Q: What does MACE-MPA-0 (machine-learned potential) give for YBiO3(0001) surface [R-3] (film thickness 9.8 Å)?
A: The surface energy per unit area is 0.71 J/m^2.

Task: estimate the DFT-LDA result for Ca3Ga4Al2(010) surface [C2/m] (film thickness 6.6 Å) (remark: doubtful: it includes the strain energy of another functional's geometry).
Answer: surface energy per unit area 1.13 J/m^2

Task: estimate the HISS+SOC result for Li9BiSb2(001) surface [Immm] (film thickness 13.9 Å) (remark: doubtful: it includes the strain energy of another functional's geometry).
Answer: surface energy per unit area 0.54 J/m^2

Q: What does HSE06 hybrid DFT give for the (110) surface of RuNi4Ga5 [P4/mmm] (4.2 Å film) (remark: doubtful: it includes the strain energy of another functional's geometry)?
A: The surface energy per unit area is 1.47 J/m^2.

Q: What does PET-OMAD-S (machine-learned potential) give for the (100) surface of Mg2LaInSi [I4mm] (4.4 Å film)?
A: The surface energy per unit area is 0.85 J/m^2.

Q: What does HSE06 hybrid DFT give for the (110) surface of MgAgSn [I4/mmm] (9.0 Å film) (remark: doubtful: it includes the strain energy of another functional's geometry)?
A: The surface energy per unit area is 0.57 J/m^2.

Task: estimate the r2SCAN+rVV10 result for the (010) surface of GeO2 [Pna21] (10.8 Å film).
Answer: surface energy per unit area 1.73 J/m^2

Task: estimate the PET-OMAD-S (machine-learned potential) result for Ta4Nb3(0001) surface [R-3m] (film thickness 6.6 Å).
Answer: surface energy per unit area 2.71 J/m^2